Calculated properties

Calculations on an M-phase (P21/c) HfO₂ (011) film with 8 layers of metal ions and vacuum on both sides (in-plane lattice relaxed, with areas as cut, bare) with HSE06 on r2SCAN+rVV10 geometries (remark: this method missed its lab check; the k-mesh can miss a band edge) yield an IE from the bulk valence band edge (two-face mean) of 7.11 eV. Calculations on an isolated slab with 8 metal-atom layers built from bulk P42/nmc Hf₀.₅Zr₀.₅O₂ in the (100) orientation (indexed on a 3.6 × 3.6 × 5.2 Å cell, Hf and Zr in alternate planes, with 5 H2O taken up on each face per 37 Å² cell) with one-shot HSE06 on r2SCAN+rVV10 orbitals and geometries (remark: not checked against measurements; some molecules are loosely bound and turn easily; sensitive to the arrangement of H; the k-mesh can miss a band edge) yield an IP (surface with the higher vacuum level) of 6.87 eV, a depth of the valence band maximum below the lower of the two surface vacuum levels of 6.20 eV, an E_vac − E_CBM at the surface with the higher vacuum level of 1.22 eV, a χ (surface with lower E_vac) of 0.56 eV and a computed energy band gap (counting any surface states) of 5.64 eV. Calculations on a free-standing (011) film of 4 cation layers cut from monoclinic (P21/c) ZrO2 (bare) with one-shot HSE06 on r2SCAN+rVV10 orbitals and geometries (remark: not checked against measurements; the k-mesh can miss a band edge) yield a mean IE of the two faces of 7.15 eV, a mean of the top- and bottom-surface EAs of 1.71 eV and a computed energy band gap (counting any surface states) of 5.44 eV.